{"formula": "tetragonal LiMg11Zn4Te16 (lithium magnesium zinc telluride)", "sg": "I-42m", "xc": "DFT (r2SCAN)", "D_calc [g cm⁻³]": 4.14, "energy relative to competing phases [meV/atom]": 46, "cohesive energy Ec [eV/atom]": 2.84, "D(EF) [per eV per atom]": 0.33}
{"formula": "KW3Te3", "sg": "R-3", "xc": "r²SCAN+rVV10", "D_calc [g cm⁻³]": 8.67, "energy relative to competing phases [meV/atom]": 309, "cohesive energy Ec [eV/atom]": 4.87}